{"compound": "fcc PdH", "method": "revTPSS", "formation energy [eV atom⁻¹]": 0.0}
{"compound": "HfAu", "space_group": "P4/nmm, No. 129", "method": "HSE06+D3", "formation energy [eV atom⁻¹]": -0.6}
{"compound": "1T-PtS2", "observed": "formation enthalpy = -26.64 kcal/mol (298 K)", "method": "SCAN", "formation energy [eV atom⁻¹]": -0.5}
{"compound": "Cd2SnO4", "space_group": "Pbam", "method": "r2SCAN+rVV10", "formation energy [eV atom⁻¹]": -1.6}
{"compound": "Ca2Ge", "space_group": "Pnma", "method": "optB88-vdW", "formation energy [eV atom⁻¹]": -0.7}
{"compound": "AgAsSe2", "space_group": "R-3m, No. 166", "observed": "AgAsSe2 (phase not stated): formation enthalpy = -54.4 kJ/mol (298 K, EMF)", "method": "r2SCAN", "formation energy [eV atom⁻¹]": -0.1}
{"compound": "UN", "space_group": "Fm-3m, No. 225", "observed": "formation enthalpy = -294.6 kJ/mol (298 K)", "method": "vdW-DF2", "formation energy [eV atom⁻¹]": -1.5}
{"compound": "Cs2CdGe3S8", "space_group": "P212121, No. 19", "method": "revPBE+D3", "formation energy [eV atom⁻¹]": -0.7}